* bare monoclinic ZrO2(-111), surface Zr atom (bonded to 6 O, and to I of the adsorbate; 1.3 Å below the adsorbate-free surface's top heavy atom; one of 3 alike) beside reacted SiH2I2 (split into H2ISi (on O and Zr) and I (on Zr)), coverage 0.75 per nm²: HSE06 ΔSCF on r2SCAN+rVV10 geometries (remark: its lab check passed, but had no case like this; other products may be lower; less sure for a transition metal in a compound) core-level Zr 3d5/2 binding-energy shift (relative to the substrate's own line) -0.05 eV